Formula	Space group	Case	observed	Theory	Result
Mn<sub>16</sub>O<sub>31</sub>Cl	Fmm2, no. 42	-	-	r²SCAN+U	volumetric mass density 5.11 g cm⁻³; E<sub>compound</sub> − E<sub>competing</sub> phases 62 meV per atom; total density of states (TDOS) at E<sub>F</sub> 0.07 per eV per atom
Cd<sub>8</sub>GeSi<sub>8</sub>Sb<sub>15</sub>	C2, no. 5	-	-	HSEsol	volumetric mass density 5.42 g cm⁻³; E<sub>compound</sub> − E<sub>competing</sub> phases 91 meV per atom
GeAs<sub>4</sub>Se<sub>8</sub>	F-43m, no. 216	-	-	r²SCAN+rVV10	volumetric mass density 5.04 g cm⁻³; E<sub>compound</sub> − E<sub>competing</sub> phases 47 meV per atom; E<sub>coh</sub> per atom 3.04 eV/atom
Sc<sub>2</sub>Hf<sub>3</sub>N<sub>4</sub>	Immm, no. 71	-	-	r²SCAN	volumetric mass density 9.85 g cm⁻³; E<sub>compound</sub> − E<sub>competing</sub> phases 60 meV per atom; E<sub>coh</sub> per atom 6.98 eV/atom; total density of states (TDOS) at E<sub>F</sub> 0.23 per eV per atom
Mg<sub>2</sub>ZnSeS<sub>2</sub>	Cmc2<sub>1</sub>, no. 36	-	-	r²SCAN+rVV10	volumetric mass density 3.16 g cm⁻³; E<sub>compound</sub> − E<sub>competing</sub> phases 55 meV per atom; E<sub>coh</sub> per atom 3.72 eV/atom
CaB<sub>2</sub>C<sub>6</sub>	Fmm2, no. 42	-	-	r²SCAN+rVV10	volumetric mass density 2.18 g cm⁻³; E<sub>compound</sub> − E<sub>competing</sub> phases 47 meV per atom; E<sub>coh</sub> per atom 6.99 eV/atom
V(SH)S	Pm, no. 6	-	-	r²SCAN	volumetric mass density 3.00 g cm⁻³; E<sub>compound</sub> − E<sub>competing</sub> phases 90 meV per atom; E<sub>coh</sub> per atom 3.98 eV/atom; total density of states (TDOS) at E<sub>F</sub> 0.25 per eV per atom
Cu<sub>2</sub>GeTe<sub>2</sub>Se	Cmc2<sub>1</sub>, no. 36	-	-	r²SCAN+rVV10	volumetric mass density 6.00 g cm⁻³; E<sub>compound</sub> − E<sub>competing</sub> phases 48 meV per atom; E<sub>coh</sub> per atom 3.46 eV/atom
Ca<sub>2</sub>AgSi<sub>2</sub>	C2/m, no. 12	-	-	r²SCAN	volumetric mass density 3.68 g cm⁻³; E<sub>compound</sub> − E<sub>competing</sub> phases 12 meV per atom; E<sub>coh</sub> per atom 3.78 eV/atom; total density of states (TDOS) at E<sub>F</sub> 0.31 per eV per atom
Sm<sub>3</sub>BiO<sub>6</sub>	R-3, no. 148	-	-	r²SCAN	volumetric mass density 7.58 g cm⁻³; E<sub>compound</sub> − E<sub>competing</sub> phases 48 meV per atom
Zn16Se15S	Cm	-	-	r²SCANh	volumetric mass density 5.21 g cm⁻³; E<sub>compound</sub> − E<sub>competing</sub> phases 6 meV per atom
NaNb<sub>3</sub>O<sub>8</sub>	Pmmn, no. 59	-	-	r²SCAN	volumetric mass density 4.18 g cm⁻³; E<sub>compound</sub> − E<sub>competing</sub> phases 23 meV per atom; E<sub>coh</sub> per atom 6.42 eV/atom
α-GeSe	Pnma	-	density = 5.6 g/cm³ (orthorhombic, 298 K), cohesive energy = 642 kJ/mol (heats of formation)	r²SCAN+rVV10	volumetric mass density 5.32 g cm⁻³; E<sub>compound</sub> − E<sub>competing</sub> phases 29 meV per atom; E<sub>coh</sub> per atom 3.59 eV/atom
ScW23Rh48	Pm	no spin	-	r²SCAN	volumetric mass density 14.84 g cm⁻³; E<sub>coh</sub> per atom 6.51 eV/atom; total density of states (TDOS) at E<sub>F</sub> 0.359 per eV per atom
MgAs<sub>2</sub>O<sub>6</sub>	P-31m, no. 162	-	-	r²SCAN+U	volumetric mass density 5.01 g cm⁻³; E<sub>compound</sub> − E<sub>competing</sub> phases -49 meV per atom
La3SnO6	R3	-	-	r²SCAN	volumetric mass density 6.00 g cm⁻³; E<sub>coh</sub> per atom 6.34 eV/atom